Compound  Space group  Case  Functional  Remark  Result
C-type O₃Y₂  -  Sb atom occupying an Y lattice site, on Y bonded to 6 O at 2.28 Å on average, magnetization 0 μB per cell at charge -2 and 1 μB per cell at charge -3  HSE  it has rearranged away from the named sites; one charge is never the lowest (negative U); such energies were too low in their lab check  vertical photoionization energy for electron emission from charge state -3 2.17 eV
amorphous Ga-Zn mixed oxide with a molar Ga-to-Zn ratio of 2:1  -  O atom (bonded to 3 Ga and 1 Zn; 3.74 Å from the defect) at an O vacancy holding two H (charge 0; as two H on metals; the missing O was bonded to 2 Ga and 1 Zn; nearest metals Ga at 1.7 Å, Ga at 1.9 Å, Zn at 2.0 Å, Zn at 3.0 Å and Ga at 3.1 Å)  r²SCAN  such values missed their lab check; a learned potential made the glass  C_Q (e²qQ/h) of ¹⁷O 2.07 MHz; EFG asymmetry parameter η 0.46
sigma-9 (114)[1-10] symmetric tilt grain boundary in bcc Mo containing La  -  solute coverage of one atom per 0.84 nm²  RPBE  only its sign in r2SCAN was checked against measurements  Rice-Wang change in cleavage work per impurity atom (negative when embrittling), impurity left in place on cleavage -1.74 eV
regular Ge-Ge bond with added H and F near the interface of GeO2 on Ge(001)  -  located in Ge, interface 1 at a distance of 1.1 Å  HSE  one site in one model  net spin magnetic moment in charge state 0 0.00 μ_B
SiH₄* + I* → SiH₃* + HI* on the Si-terminated (10-11) surface of hexagonal MoSi₂  -  -  RPBE//rev-vdW-DF2  the surface itself rearranges; only an estimate, as no saddle converged  activation energy relative to the separately adsorbed reactants 1.56 eV
amorphous In-Zn mixed oxide with a molar In-to-Zn ratio of 1:1  -  Zn atom (bonded to 4 O; 2.85 Å from the defect) at interstitial H (charge +1; as a hydroxyl; nearest metals Zn at 2.3 Å, Zn at 2.3 Å, Zn at 2.6 Å, Zn at 2.9 Å and In at 3.0 Å)  HSE06 on r2SCAN geometries  such values missed their lab check; a learned potential made the glass; the sign means little, as η is near 1  electric quadrupole interaction constant C_Q(⁶⁷Zn) 21.6 MHz
a-InGaZnO (In:Ga:Zn = 2:1:1)  -  In atom (with a share of the trapped electrons; neighbours O at 2.12, 2.16, 2.29 and 2.34 Å; nearest metal In at 3.02 Å; 2.07 Å from the defect) at an O vacancy holding one H (charge -1; as H on metal; the missing O was bonded to 2 In and 1 Ga; nearest metals In at 2.0 Å, In at 2.1 Å, Ga at 2.1 Å, Zn at 2.7 Å and Zn at 3.2 Å)  LAK on r2SCAN geometries  such values missed their lab check, which had only other elements; a learned potential made the glass; it may ionize in a larger cell; metals trap two of the electrons, and in HSE06 such forms are almost never as stable as charge +1  C_Q (e²qQ/h) of ¹¹⁵In 250 MHz; EFG asymmetry parameter η 0.49
wurtzite AlN  P6₃mc, #186  Al-on-N antisite defect, spin state with total moment 2 μB for defect charge +2 and 3 μB for defect charge +1  HSE  -  mass-weighted displacement ΔQ between charge states +2 and +1 3.87 amu^½ Å; largest atom displacement on changing charge state, +2/+1 0.48 Å